Computed values

Al substituting for Si at the coincidence interface of C54 TiSi2(001) with Ru(0001), one solute atom per 0.79 nm², matched at 1:3 surface cells, rotated by 29.9°, Ru strained by 2% and 1.4%, with a the shortest axis and c the longest
functional: GGA-PBEsol
remark: the same calculation in r2SCAN missed its lab check; an idealized interface, with no sites tried inside the Ru; the conductor would break within itself first
change in ideal work of separation per segregant atom, Rice-Wang thermodynamic model, segregant on the TiSi2 fracture surface (negative if embrittling): -0.49 eV

HfC (space group #225), diffusion of interstitial H, at the highest-energy saddle point for 3D diffusion, H coordinated by 4 C and 4 Hf
functional: r²SCAN
minimum H-C distance: 1.84 Å
minimum H-Hf distance: 2.00 Å
H offset from the nearest ideal C position: 1.82 Å
jump length λ of the hydrogen atom: 0.92 Å